With optB88-vdW, we obtain for a palladium-on-copper substitution (Pd_Cu) in hexagonal Nb2CuAl3 (No. 194) (25% Pd) a density of states within about 0.4 eV of the Fermi level of 0.391 states/eV per atom.
With SCAN+rVV10, we obtain for tetragonal Cr5Ir (No. 123) (remark: doubtful) a density of states within about 0.4 eV of the Fermi level of 0.588 states/eV per atom, a spin polarisation near the Fermi level of 48.16 % and a largest spin moment on one atom of 2.066 μB.
Calculations on a neutral missing tin atom (V_Sn) in cubic K2NbSnO6 (No. 225) (40-atom cell) with HSEsol yield a density of states within about 0.4 eV of the Fermi level of 0.218 states/eV per atom.
Calculations on a neutral missing thorium atom (V_Th) in tetragonal ThFe2Ge2 (No. 139) (25-atom cell) with AM05 yield a density of states within about 0.4 eV of the Fermi level of 0.962 states/eV per atom.
Calculations on rhombohedral V2CrGaO6 (No. 146) with DFT-PBEsol yield a density of states within about 0.4 eV of the Fermi level of 0.452 states/eV per atom, a spin polarisation near the Fermi level of 98.67 % and a largest spin moment on one atom of 2.126 μB.
With DFT (r2SCAN), we obtain for a neutral missing nitrogen atom (V_N) in trigonal Zr3InCN (No. 164) (36-atom cell) a density of states within about 0.4 eV of the Fermi level of 0.362 states/eV per atom.
Calculations on BaPd4BiP2 (P4/mmm) with DFT (r2SCAN) yield a density of states within about 0.4 eV of the Fermi level of 0.588 states/eV per atom.
Calculations on rhombohedral Ca4RhAu3 (No. 166) with HISS yield a density of states within about 0.4 eV of the Fermi level of 0.375 states/eV per atom.
With DFT (r2SCAN), we obtain for a silver-on-copper substitution (Ag_Cu) (site 1 of 2) in permingeatite (Cu3SbSe4) (1 in 12) a density of states within about 0.4 eV of the Fermi level of 0.330 states/eV per atom.
Calculations on tetragonal Ca3ScAu4 (No. 123) with hybrid DFT (HSE06) yield a density of states within about 0.4 eV of the Fermi level of 0.505 states/eV per atom.
Calculations on a neutral missing yttrium atom (V_Y) (next to 3 Ge, 2 Se and 1 Te) in monoclinic Y6Ge3Se2Te (No. 12) (36-atom cell) with hybrid DFT (HSE06) yield a density of states within about 0.4 eV of the Fermi level of 0.231 states/eV per atom.
With DFT (r2SCAN), we obtain for an iridium-on-manganese substitution (Ir_Mn) in full-Heusler MnCo2Ge (1 in 8) a density of states within about 0.4 eV of the Fermi level of 0.352 states/eV per atom, a spin polarisation near the Fermi level of 38.01 %, a net spin moment of the cell of 41.92 μB and a largest spin moment on one atom of 3.373 μB.
Calculations on Mg2Rh4AlSi (P4/mmm) with r2SCAN+D3(BJ)-ATM+SOC yield a density of states within about 0.4 eV of the Fermi level of 0.177 states/eV per atom.
Calculations on tetragonal Mg6ZnGa (No. 139) with r2SCAN-L (remark: doubtful) yield a density of states within about 0.4 eV of the Fermi level of 0.373 states/eV per atom.
With DFT-PBEsol, we obtain for Al substituting for Ge in ScGe (C2/c) (1 in 14) a density of states within about 0.4 eV of the Fermi level of 0.528 states/eV per atom.
Calculations on Se substituting for S (site 1 of 2) in 4Hb-TaS2 (P63/mmc) (1 in 24) with SG4 yield a density of states within about 0.4 eV of the Fermi level of 0.510 states/eV per atom.
With optB88-vdW, we obtain for a neutral Ir vacancy (next to 4 Ir and 8 Rh) in Ir3Rh2 (I4/mmm) (25-atom cell) a density of states within about 0.4 eV of the Fermi level of 1.091 states/eV per atom.
Calculations on an iron-on-copper substitution (Fe_Cu) (site 1 of 2) in orthorhombic Cu3Si (No. 59) (1 in 24) with DFT-PBEsol yield a density of states within about 0.4 eV of the Fermi level of 0.312 states/eV per atom, a spin polarisation near the Fermi level of -8.80 %, a net spin moment of the cell of 1.303 μB and a largest spin moment on one atom of 1.432 μB.
With HISS, we obtain for Al substituting for In in Ni3In (Pm-3m) (1 in 8) (remark: doubtful: the cell isn't fully relaxed) a density of states within about 0.4 eV of the Fermi level of 0.319 states/eV per atom, a spin polarisation near the Fermi level of -30.82 %, a net spin moment of the cell of 13.1 μB and a largest spin moment on one atom of 0.629 μB.
With DFT (LDA), we obtain for cubic YB6 (No. 221) a density of states within about 0.4 eV of the Fermi level of 0.121 states/eV per atom.
Calculations on a chromium-on-niobium substitution (Cr_Nb) in tetragonal NbW7 (No. 123) (1 in 4) with optB88-vdW yield a density of states within about 0.4 eV of the Fermi level of 0.463 states/eV per atom.
With hybrid DFT (HSE06), we obtain for a cadmium-on-indium substitution (Cd_In) in tetragonal Pt9ZnIn2 (No. 123) (1 in 4) a density of states within about 0.4 eV of the Fermi level of 0.587 states/eV per atom.
With rVV10, we obtain for neutral antisite tungsten on the sulfur sublattice (W_S) in orthorhombic TaW3S2Se6 (No. 25) (24-atom cell) a density of states within about 0.4 eV of the Fermi level of 0.128 states/eV per atom.
With DFT (LDA), we obtain for neutral hydrogen at an interstitial site (H_i) in rhombohedral SnGe6 (No. 166) (42-atom cell) a density of states within about 0.4 eV of the Fermi level of 0.109 states/eV per atom.